First-principles data

Calculations on Pb2Sn2Se2STe [Cm] (+3% biaxial strain in the (001) plane, other dimensions held) with r2SCAN meta-GGA (remark: doubtful: the cells may differ in a second way, such as a distortion that only some of them made, so their differences needn't come from the stated change) yield a lowest optical phonon frequency at Γ (imaginary shown as negative) of 21.81 cm^-1. Calculations on monoclinic HfO2 [P21/c] (at 6 GPa) with r2SCAN meta-GGA yield a lowest optical phonon frequency at Γ (imaginary shown as negative) of 137.3 cm^-1, a mean phonon thermal conductivity κ$_{ph}$ at a temperature of 300 K of 16.19 W/mK and a direction-averaged lattice contribution to the thermal conductivity at 300 K with every element isotopically pure of 16.27 W/mK. When HfO2 (monoclinic, P21/c) at ambient pressure is measured, the thermal conductivity is 1.14 W/(m K). Calculations on triclinic SrCuAgGeS$_{3}$Se [P1, no. 1] with HSE06 hybrid DFT (remark: doubtful: this method may have relaxed the cell to another structure than the given one) yield a lowest optical phonon frequency at Γ (imaginary shown as negative) of 28.94 cm^-1. Calculations on Hf2SnS2Se4 [P3m1] (+1% uniaxial strain along [11-20]) with HSE06+D3(BJ) yield a lowest optical phonon frequency at Γ (imaginary shown as negative) of 22.24 cm^-1. Calculations on hexagonal Ca$_{2}$Zn$_{2}$SiAl [P$\bar{6}$m2, no. 187] with DFT (PBEsol) yield a lowest optical phonon frequency at Γ (imaginary shown as negative) of -53.85 cm^-1. With HSE06 hybrid DFT, we obtain for tetragonal BaPtZnGe$_{2}$ [I$\bar{4}$m2, no. 119] a lowest optical phonon frequency at Γ (imaginary shown as negative) of 13.22 cm^-1. With DFT (PBEsol), we obtain for cubic Ba$_{2}$ZrPbO$_{6}$ [Fm$\bar{3}$m, no. 225] (-1% axial strain in the [111] direction) a lowest optical phonon frequency at Γ (imaginary shown as negative) of -107.6 cm^-1, a relative permittivity ε$_{r}$ (electronic contribution, averaged over directions) of 5.202, an orientationally averaged refractive index in the long-wavelength limit of 2.281 and a birefringence (n$_{e}$ − n$_{o}$) of -0.010. Calculations on LuZr2N3 [P-3m1] with DFT (PBEsol) yield a lowest optical phonon frequency at Γ (imaginary shown as negative) of 122.8 cm^-1.